First-principles data

With r2SCAN+rVV10, we obtain for the reaction C10H23Si* + H2 → C10H24Si + H* at a full inhibitor layer of (dimethylamino)dimethyl(octyl)silane (bound by SiMe2(nOct)(NMe2) + H* → SiC10H23* + C2H7N; 2.8 per nm²) on a-SiO2 with a surface OH coverage of 4.1 per nm² (cell footprint 1.45 nm²) (remark: crowded by its periodic images; one patch of a glass that a learned potential made; the reference surface relaxed to a lower form; the slab has a lower form) a Si-H distance at the transition state (a bond that the reaction forms) of 1.74 Å, a H-O distance at the transition state (a bond that the reaction forms) of 1.22 Å, a H-H distance at the transition state (a bond that the reaction breaks) of 0.98 Å, a Si-O distance at the transition state (a bond that the reaction breaks) of 2.13 Å, a lower bound on the transition state's imaginary frequency of 1069 cm-1 and a zero-point correction to the transition-state energy (relative to the separated reactants) of 0.10 eV.